Calculated properties

| Crystal | Symmetry | Case | Method | Remark | Result |
|---|---|---|---|---|---|
| monoclinic La3Fe6Si2Ge | C2/m | - | DFT (LDA) | - | density of states within about 0.4 eV of the Fermi energy 0.858 states/eV per atom; electron spin polarization in an energy window around EF -12.26 %; largest on-site spin moment 1.781 Bohr magnetons |
| rock-salt yttrium monosulfide | - | - | DFT (LDA) | - | density of states within about 0.4 eV of the Fermi energy 0.408 states/eV per atom |
| tetragonal Zr5VAu2 | P-4m2 | - | SCAN+rVV10 | not the ground state | density of states within about 0.4 eV of the Fermi energy 0.748 states/eV per atom; electron spin polarization in an energy window around EF -7.61 %; largest on-site spin moment 2.148 Bohr magnetons |
| monoclinic Ca2Au2Ag2Si3Ge | C2 | - | DFT-r2SCAN | - | density of states within about 0.4 eV of the Fermi energy 0.275 states/eV per atom; highest Γ-point phonon frequency of the simulation cell 448.1 cm⁻¹; alloy formation enthalpy from the I-4m2 parent compounds CaAuAgGe2 and CaAuAgSi2 -0.617 meV per atom |
| tetragonal ScVSi | P4/nmm | - | DFT-r2SCAN | - | density of states within about 0.4 eV of the Fermi energy 0.627 states/eV per atom; electron spin polarization in an energy window around EF 9.11 %; highest Γ-point phonon frequency of the simulation cell 377.4 cm⁻¹; largest on-site spin moment 0.262 Bohr magnetons |
| cubic Nb6IrRh | Pm-3 | - | vdW-DF2 | - | density of states within about 0.4 eV of the Fermi energy 0.906 states/eV per atom |
| trigonal CSi11 | P3m1 | - | GFN1-xTB (tight binding) | - | density of states within about 0.4 eV of the Fermi energy 0.097 states/eV per atom |
| orthorhombic Mg2LaZnHg | Cmcm | - | vdW-DF3-opt2 | - | density of states within about 0.4 eV of the Fermi energy 0.746 states/eV per atom; highest Γ-point phonon frequency of the simulation cell 268.3 cm⁻¹ |
| orthorhombic AuCu4InSn2 | Pmm2 | - | DFT-HSE06 | doubtful: it relaxed to a cell whose proportions differ from the given one's by over 8% | density of states within about 0.4 eV of the Fermi energy 0.299 states/eV per atom; highest Γ-point phonon frequency of the simulation cell 202.2 cm⁻¹ |
| tetragonal YFe2SiGe | I4mm | - | DFT-HSE06 | doubtful: it relaxed to a cell whose proportions differ from the given one's by over 8% | density of states within about 0.4 eV of the Fermi energy 0.270 states/eV per atom; electron spin polarization in an energy window around EF -30.02 %; highest Γ-point phonon frequency of the simulation cell 392.7 cm⁻¹; largest on-site spin moment 3.094 Bohr magnetons; alloy formation enthalpy from the I4/mmm parent compounds YFe2Ge2 and YFe2Si2 -190.5 meV per atom |
| B2 PdAl | Pm-3m | - | DFT-PBEsol | - | density of states within about 0.4 eV of the Fermi energy 0.322 states/eV per atom |
| monoclinic Sn2PbGeSe8 | P2/m | - | DFT (LDA) | - | density of states within about 0.4 eV of the Fermi energy 0.555 states/eV per atom; highest Γ-point phonon frequency of the simulation cell 216.7 cm⁻¹ |
| orthorhombic ZrMoSi4C6 | Pmm2 | - | DFT-HSE06 | - | density of states within about 0.4 eV of the Fermi energy 0.129 states/eV per atom |
| tetragonal Nb3IrNi2 | P4/mmm | - | DFT-PBEsol | - | density of states within about 0.4 eV of the Fermi energy 0.930 states/eV per atom |
| Ru2Ni4AlGe5 | I4/mmm | - | DFT-r2SCAN | - | density of states within about 0.4 eV of the Fermi energy 0.370 states/eV per atom |
| trigonal Ta2Mo2Se5Te3 | P3m1 | - | DFT (LDA) | - | density of states within about 0.4 eV of the Fermi energy 0.425 states/eV per atom; largest on-site spin moment 0.000 Bohr magnetons |
| triclinic Sr4MgZnAl2In4 | P1 | - | DFT-PBEsol | - | density of states within about 0.4 eV of the Fermi energy 0.428 states/eV per atom; GH 27.12 GPa; Hill-averaged Young's modulus 66.57 GPa; highest Γ-point phonon frequency of the simulation cell 244.2 cm⁻¹; alloy formation enthalpy from the Cm parent compounds Sr2MgAlIn2 and Sr2ZnAlIn2 2.989 meV per atom; Poisson's ratio (Voigt–Reuss–Hill average) 0.227 |
| cubic IrIn | Pm-3m | - | DFT-PBEsol | - | density of states within about 0.4 eV of the Fermi energy 0.536 states/eV per atom; highest Γ-point phonon frequency of the simulation cell 198.4 cm⁻¹ |
| rhombohedral HfRu2Al | R-3m | - | DFT (LDA) | - | density of states within about 0.4 eV of the Fermi energy 0.812 states/eV per atom |
| pyrite-type PtSb2 | Pa-3 | -2.25% biaxial strain in the (001) plane | mBEEF | - | density of states within about 0.4 eV of the Fermi energy 0.137 states/eV per atom; ΔE vs. the undeformed cell 21.19 meV per atom; average in-plane stress (tensile positive) -7.115 GPa |
| MoRu3 | Pm-3m | - | r2SCAN+rVV10 | - | density of states within about 0.4 eV of the Fermi energy 0.884 states/eV per atom |
| tetragonal Mg6NiPtPd4 | I4/mmm | under uniaxial strain of -1.6% in the [001] direction | rMS-RPBEl | - | density of states within about 0.4 eV of the Fermi energy 0.314 states/eV per atom |
| tetragonal Nb3Mo2Rh | P4/mmm | - | DFT-r2SCAN | - | density of states within about 0.4 eV of the Fermi energy 0.662 states/eV per atom; highest Γ-point phonon frequency of the simulation cell 261.4 cm⁻¹ |
| cubic SrYGa4 | F-43m | - | DFT-PBEsol | - | density of states within about 0.4 eV of the Fermi energy 0.486 states/eV per atom; highest Γ-point phonon frequency of the simulation cell 220.9 cm⁻¹ |
| orthorhombic WSnO4 | Cmmm | - | AM05 | - | density of states within about 0.4 eV of the Fermi energy 0.478 states/eV per atom |
| tetragonal NbMoW2 | P4/mmm | - | DFT (LDA) | - | density of states within about 0.4 eV of the Fermi energy 0.452 states/eV per atom |
| monoclinic BaNbP2O8 | C2/m | under uniaxial strain of +2.25% in the [100] direction | r2SCAN+rVV10 | doubtful: a missing or small moment may come from starting with too little spin, or none | density of states within about 0.4 eV of the Fermi energy 0.446 states/eV per atom |
| orthorhombic titanium(IV) phosphide (Ti3P4) | Pnma | - | r2SCAN+SOC | - | density of states within about 0.4 eV of the Fermi energy 0.423 states/eV per atom |
| monoclinic platinum diselenide (PtSe2) | C2/m | - | rVV10 | - | density of states within about 0.4 eV of the Fermi energy 0.254 states/eV per atom; highest Γ-point phonon frequency of the simulation cell 213.8 cm⁻¹ |
| orthorhombic Ba2Au4AlGaGe2 | C222 | - | DFT-PBEsol | - | density of states within about 0.4 eV of the Fermi energy 0.464 states/eV per atom; highest Γ-point phonon frequency of the simulation cell 241.2 cm⁻¹; alloy formation enthalpy from the I-4m2 parent compounds BaAu2GaGe and BaAu2AlGe -1.183 meV per atom |
| monoclinic LuScIn4S8 | C2/m | -3% biaxial (010) strain at constant perpendicular cell length | DFT-PBEsol | - | density of states within about 0.4 eV of the Fermi energy 0.361 states/eV per atom; ΔE vs. the undeformed cell 18.74 meV per atom; average in-plane stress (tensile positive) -4.519 GPa |
| trigonal FeCo2Ir6 | P-31m | - | DFT (LDA) | not the ground state | density of states within about 0.4 eV of the Fermi energy 1.213 states/eV per atom; electron spin polarization in an energy window around EF -6.40 %; largest on-site spin moment 2.388 Bohr magnetons |